Simulation summary

At the r²SCAN level, KTaF<sub>6</sub> in No. 225 shows a formation enthalpy of -3.5 eV per atom.

According to r²SCAN, CaPd<sub>3</sub>ZnAl in No. 10 has a formation enthalpy of -0.7 eV per atom.

At the r²SCAN level, CaMgRh<sub>2</sub>O<sub>2</sub> in No. 69 shows a formation enthalpy of -1.2 eV per atom.

According to SCAN, AuBiOTe in No. 67 (remark: doubtful: it includes the strain energy of another functional's geometry) has a formation enthalpy of -0.5 eV per atom.

At the r²SCAN level, LaAuSn in P63mc shows a formation enthalpy of -1.0 eV per atom.

At the PET-OMAD-S (machine-learned potential) level, Sr<sub>2</sub>Au in No. 225 shows a formation enthalpy of -0.5 eV per atom.

At the r²SCAN level, CsNaZnS<sub>2</sub> in No. 15 shows a formation enthalpy of -1.2 eV per atom.

According to PET-MAD-S 1.6 (machine-learned potential), MgScPtCu in No. 216 has a formation enthalpy of -0.7 eV per atom.